First-principles data

ordered In₀.₅Ga₀.₅N (Cc), neutral missing In atom (site 1 of 2), 32-atom cell; r2SCAN+D3(BJ); net spin magnetisation per cell 3 μB; maximum local spin moment 0.663 μB
ordered Sn₁.₅Si₁.₅N₄ (P6̄), Bi on the Si site, 1 in 6; mBJ (remark: doubtful); net spin magnetisation per cell 0.333 μB; maximum local spin moment 0.089 μB
AlMn (Pm3̄m), Re on the Al site, 1 in 16; HSE06 (remark: doubtful); net spin magnetisation per cell 59.17 μB
AlCr₄CuSe₈ (F4̄3m), I on the Se site (next to 3 Cr and 1 Cu), 12.5% I; mBJ; net spin magnetisation per cell 11.09 μB; maximum local spin moment 2.860 μB
pyrite-type GeN₂, Ag on the Ge site, 1 in 16; r2SCAN; net spin magnetisation per cell 0.999 μB; maximum local spin moment 0.304 μB
In6TeS2Se3 (P3m1), P substituting for S (site 1 of 2), 12.5% P; rVV10 (remark: doubtful); net spin magnetisation per cell 0.333 μB; maximum local spin moment 0.065 μB
MoO₃-II, Gd on the Mo site, 1 in 8; PBEsol+SOC; net spin magnetisation per cell 3.955 μB; maximum local spin moment 6.739 μB; maximum absolute local orbital moment 0.004 μB
thortveitite-type Sc₂Ge₂O₇ (C2/m), Co on the Ge site, 1 in 8; r2SCAN+rVV10; net spin magnetisation per cell 5 μB; maximum local spin moment 3.092 μB
InScO₃ (R3), neutral missing In atom (site 2 of 2), 40-atom cell; PBEsol; net spin magnetisation per cell 3 μB; maximum local spin moment 0.538 μB
LuYLa₂O₆ (P2₁/c), Mg on the Lu site, 1 in 4; PBEsol (remark: doubtful: the moment doesn't fit the electron count, so bands are partly filled on this k-mesh); net spin magnetisation per cell 0.856 μB; maximum local spin moment 0.056 μB
ordered GaP₀.₁₂₅As₀.₅Sb₀.₃₇₅ (Cm), neutral missing Ga atom (site 5 of 8), 32-atom cell; PBEsol (remark: doubtful); net spin magnetisation per cell 0.000 μB; maximum local spin moment 0.000 μB
orthorhombic MgSiN2 (Pna21), Sb substituting for Mg, 6.25% Sb; optB86b-vdW; net spin magnetisation per cell 0.998 μB; maximum local spin moment 0.271 μB